Q: What does HSE give for B on Si's site next to a vacancy of N in β-Si3N4 (P63/m) (charge +1, spin 1/2, on the N site with 3 Si at a mean 1.73 Å, about Cs symmetry, nucleus: N with 3 Si at 1.70 to 1.76 Å, 1.7 Å from the atom with the most spin, mean of 2 alike) (remark: this charge is never the stable one)?
A: The isotropic hyperfine parameter A_iso of ¹⁴N is 6.57 MHz, the axial part b of the ¹⁴N hyperfine interaction (A∥ = a_iso + 2b) is 1.46 MHz, the quadrupolar coupling constant C_Q for nitrogen-14 is -2.30 MHz, the EFG asymmetry parameter η is 0.29, the spin density integrated over the atom's Voronoi cell is 0.026 electrons and the s-projected spin magnetization within the atom's PAW sphere is 0.002 electrons.